Simulation summary

| Formula | Space group | Functional | Average plasma frequency [eV] |
|---|---|---|---|
| Zr3Ti3N | Fd-3m | r2SCAN, from the Fermi surface | 1.52 |
| Hf2PtN | Cmcm | r2SCAN, from the Fermi surface | 4.15 |
| TaNb4Sb2 | I4/mmm | r2SCAN+rVV10, from the Fermi surface | 4.54 |
| CdI2-type ZrTe2 | - | r2SCAN, from the Fermi surface | 2.23 |
| ScMnGe | P-62m | r2SCAN+rVV10, from the Fermi surface | 1.32 |
| HfTa3C2 | P3m1 | r2SCAN, from the Fermi surface | 3.46 |
| IrBi2 | P21/c | r2SCAN+rVV10, from the Fermi surface | 1.13 |
| BiTe | Fm-3m | r2SCAN+rVV10, from the Fermi surface | 10.37 |
| ZrTiPt6 | P63/mmc | r2SCAN, from the Fermi surface | 1.79 |
| Ta4BTe8 | Pbam | r2SCAN+rVV10, from the Fermi surface | 1.86 |
| Ni4SnGe3 | Imm2 | r2SCAN, from the Fermi surface | 5.54 |
| thiospinel Ni2CoS4 | Fd-3m | r2SCAN, from the Fermi surface | 2.69 |